{"compound": "F2HNa3", "space_group": "C2/m", "method": "PBE", "unit cell dimension a [Å]": 10.60, "length of lattice vector b [Å]": 4.728, "cell length c [Å]": 6.697, "mass per unit volume [g/cm^3]": 2.254, "⟨d_NN⟩ [Å]": 2.349, "lattice parameter β (conventional cell) [degrees]": 108.5}
{"compound": "Y2Sc3N5", "space_group": "Immm", "system": "C substituting for N (site 1 of 3), 10% C", "method": "PBEsol", "unit cell dimension a [Å]": 3.285, "length of lattice vector b [Å]": 4.674, "cell length c [Å]": 16.44, "doped-site bond distance d_avg, averaged over the 6 nearest neighbours [Å]": 2.342, "volume change per atom [%]": 1.104}
{"compound": "GeNi8Si3", "space_group": "Pm", "method": "PBE", "unit cell dimension a [Å]": 5.078, "length of lattice vector b [Å]": 3.751, "cell length c [Å]": 7.122, "lattice parameter β (conventional cell) [degrees]": 90.30}
{"compound": "marcasite-type iron diselenide", "system": "substitutional I impurity at the Se site (I_Se), 1 of 16 replaced", "method": "PBE", "unit cell dimension a [Å]": 4.876, "length of lattice vector b [Å]": 5.826, "cell length c [Å]": 3.623, "doped-site bond distance d_avg, averaged over the 4 nearest neighbours [Å]": 2.564, "volume change per atom [%]": 2.946}